Calculated properties

Q: What does BEEF-vdW give for Bi substituting for Se in 2H-NbSe2 [P63/mmc] (1 in 36) (remark: doubtful: the cells may differ in a second way, such as a distortion that only some of them made, so their differences needn't come from the stated change)?
A: The density of electronic states g(E) within roughly 0.4 eV on either side of the Fermi level is 0.698 states/eV per atom.